Calculated properties

According to r²SCAN+U, CuFeOF3 (space group C2/m, monoclinic) has a calculated min. direct gap of 1.13 eV.